Calculated properties

Task: estimate the r²SCAN result for MgGa2TeS6 (C2/c).
Answer: E_hull 72 meV per atom, cohesive energy (E_coh) 3.43 eV/atom, crystallographic density Dx 3.69 g/cc and formation enthalpy with spin-orbit coupling -0.683 eV/atom

Task: estimate the r²SCAN result for Ni3Sb2Se2 (C2/m).
Answer: reflectance at a wavelength of 450 nm 50 %, reflectance at a wavelength of 550 nm 57 %, reflectance at a wavelength of 633 nm 60 % and reflectance at a wavelength of 650 nm 61 %

Q: What does r2SCAN+rVV10 give for Rb3Nb2Br9 (P63/mmc)?
A: The mean Bader basin volume V_Bader of Rb is 28.7 Å³, the mean Bader basin volume V_Bader of Nb is 14.0 Å³ and the mean Bader basin volume V_Bader of Br is 36.0 Å³.

Q: What does r2SCAN+U give for YBiFe6(BO3)8 (P2)?
A: The computed fundamental gap including spin–orbit effects is 2.50 eV.

Q: What does r²SCAN give for NbCoRhGa (F-43m)?
A: The electron occupation of the 4s subshell per gallium atom is 1.1, the occupied Ga 4s band center relative to the Fermi level is -7.79 eV, the electron occupation of the 4p subshell per gallium atom is 2.5 and the occupied Ga 4p band center relative to the Fermi level is -3.75 eV.

Q: What does r2SCAN+rVV10 give for Cs2CdHfS4 (Fddd)?
A: The mean Bader basin volume V_Bader of Cs is 40.1 Å³, the mean Bader basin volume V_Bader of Cd is 20.6 Å³, the mean Bader basin volume V_Bader of Hf is 14.4 Å³ and the mean Bader basin volume V_Bader of S is 37.6 Å³.

Q: What does r²SCAN give for CaAg8Bi3 (P3m1)?
A: The Ca-site Vzz is -0.69 ×10²¹ V/m², the quadrupole asymmetry parameter for calcium is 0.00, the Ca quadrupolar coupling magnitude is 0.685 MHz and the position of the highest-frequency peak in the calcium NQR spectrum is 0.147 MHz.

Q: What does r²SCAN give for Ag2InSn (P4/mmm)?
A: The hyperbolic bandwidth is 0.00 eV and the average interband ε₂ between 800 and 2500 nm is 27.

Q: What does r²SCAN give for kesterite Ag2ZnSiSe4?
A: The mean Bader basin volume V_Bader of Ag is 23.3 Å³, the mean Bader basin volume V_Bader of Zn is 14.7 Å³, the mean Bader basin volume V_Bader of Si is 8.8 Å³ and the mean Bader basin volume V_Bader of Se is 30.7 Å³.

Task: estimate the r2SCAN+rVV10 result for Rb3SBr (Pnma).
Answer: electron effective mass along b 0.38 m_e, me*[100] 0.38 m_e and me* along c 0.40 m_e

Q: What does r2SCAN+rVV10 give for TaSe3 (Pmmn)?
A: The electronic density of states N(EF) with SO coupling is 0.35 per eV per atom.

Task: estimate the r2SCAN+rVV10 result for Y8Ge3SbTe4 (R-3m).
Answer: occupied Sb 5s band center relative to the Fermi level -9.76 eV, electron occupation of the 5p subshell per antimony atom 3.9, occupied Sb 5p band center relative to the Fermi level -2.75 eV, electron occupation of the 5s subshell per tellurium atom 1.7, occupied Te 5s band center relative to the Fermi level -12.16 eV and electron occupation of the 5p subshell per tellurium atom 4.6

Task: estimate the r²SCAN result for LaV2Ir2 (I4/mmm).
Answer: mean Bader basin volume V_Bader of La 20.9 Å³, mean Bader basin volume V_Bader of V 11.0 Å³ and mean Bader basin volume V_Bader of Ir 26.0 Å³

Q: What does r²SCAN give for PdPt9Ga2 (P4/mmm)?
A: The ħω_p (intraband, unscreened) is 4.16 eV, the minimum unscreened plasma energy over polarizations is 3.69 eV, the −Re(ε)/Im(ε) at a wavelength of 633 nm is 0.33, the opaque-surface solar absorptance α_sol is 32 %, the fraction of daylight transmitted by a 10-nm-thick film is 17 % and the hyperbolic bandwidth is 0.00 eV.

Q: What does r2SCAN+rVV10 give for KMgBi (P4/nmm)?
A: The E_hull is 0.0 meV per atom, the cohesive energy (E_coh) is 2.38 eV/atom, the crystallographic density Dx is 4.57 g/cc and the formation enthalpy with spin-orbit coupling is -0.599 eV/atom.

Task: estimate the r²SCAN result for AuGa (Pnma).
Answer: worst-axis ρ0λ 19.1 ×10⁻¹⁶ Ω m²

Task: estimate the r2SCAN + spin-orbit coupling result for BaYF5 (P21/m).
Answer: VB spin splitting 0.00 meV, spin-splitting coefficient αVB 0.00 eV Å, SOC-induced conduction-band spin splitting 0.00 meV and spin-splitting parameter α of the conduction band 0.00 eV Å

Q: What does r²SCAN give for Cs3SrNp2O9 (P-3m1)?
A: The ΔEf is -2.69 eV/atom.

Q: What does r²SCAN give for Cu2Al (I4/mmm)?
A: The Al quadrupolar coupling magnitude is 1.97 MHz and the position of the highest-frequency peak in the aluminum NQR spectrum is 0.591 MHz.

Task: estimate the r²SCAN result for BaFeN2 (C2/c).
Answer: largest spin magnetic moment in an atom-centered sphere 2.00 μB

Q: What does r2SCAN+rVV10 give for K3US4 (P2/c)?
A: The me* (DOS) is 19 m_e, the conduction-band effective DOS at 300 K is 2.1e+21 cm^-3, the E(next same-spin CB) − E(lowest CB) is 0.08 eV, the density of states effective mass of holes is 26 m_e, the valence-band effective DOS at 300 K is 3.3e+21 cm^-3 and the E(VB) − E(VB−1) in the spin channel of the valence-band maximum is 0.54 eV.

Q: What does r2SCAN+rVV10 give for AuTe2F (Cm)?
A: The shear modulus μ is 16.9 GPa, the Young's modulus (Y) is 44.0 GPa, the Poisson ratio is 0.30, the crystallographic density Dx is 8.00 g/cc, the bulk modulus B is 34.3 GPa and the universal elastic anisotropy (AU) is 2.3.

Task: estimate the r2SCAN shifted to the HSE06 gap result for PdS2O7 (P21/c).
Answer: long-wavelength refractive index 1.74, electronic part of the relative permittivity (εel) 3.03, RI at 589 nm 1.78, double refraction at long wavelengths 0.029, double refraction for 589 nm light 0.040 and reciprocal dispersive power 23

Q: What does r2SCAN+U shifted to the HSE06 gap give for Mn2VO4 (P1)?
A: The long-wavelength refractive index is 2.55, the electronic part of the relative permittivity (εel) is 6.53, the RI at 589 nm is 2.06, the double refraction at long wavelengths is 0.234, the double refraction for 589 nm light is 0.207 and the photon energy at which the direct absorption coefficient reaches 1 μm⁻¹ is 1.27 eV.

Task: estimate the r²SCAN result for Mg2Rh2P (P4/mbm).
Answer: Mg-site Vzz 1.93 ×10²¹ V/m², quadrupole asymmetry parameter for magnesium 0.18, Mg quadrupolar coupling magnitude 9.28 MHz, position of the highest-frequency peak in the magnesium NQR spectrum 2.77 MHz, Rh-site Vzz 5.62 ×10²¹ V/m² and quadrupole asymmetry parameter for rhodium 0.47

Q: What does r²SCAN give for CuMnCr4S8 (F-43m)?
A: The saturation magnetisation μ_0M_s is 0.75 T and the DOS spin polarization at EF is 100 %.

Q: What does r²SCAN give for CaAl2Si2O8 (P-1)?
A: The electronic band gap at the r2SCAN level without SOC is 5.52 eV.

Task: estimate the r2SCAN+U result for Li6VCl8 Suzuki phase.
Answer: E(VB) − E(VB−1) in the spin channel of the valence-band maximum 0.00 eV

Q: What does r2SCAN+U give for CuCr2WO8 (Cmmm)?
A: The mean Bader basin volume V_Bader of Cu is 8.4 Å³, the mean Bader basin volume V_Bader of Cr is 7.0 Å³, the mean Bader basin volume V_Bader of W is 8.4 Å³ and the mean Bader basin volume V_Bader of O is 11.5 Å³.

Task: estimate the r²SCAN result for Mn2Ni5Ge (Pbam).
Answer: mean Bader basin volume V_Bader of Mn 10.2 Å³, mean Bader basin volume V_Bader of Ni 11.8 Å³ and mean Bader basin volume V_Bader of Ge 13.7 Å³

Q: What does r²SCAN give for ThOsH6 (R-3m)?
A: The electronic band gap at the r2SCAN level without SOC is 2.42 eV.

Task: estimate the r²SCAN result for AgAu2 (P-3m1).
Answer: mean Bader basin volume V_Bader of Ag 15.7 Å³ and mean Bader basin volume V_Bader of Au 18.5 Å³